Crystal	Symmetry	Method	r2SCAN electronic dielectric constant
NaBeAs (sodium beryllium arsenide)	No. 194	r2SCAN	7.12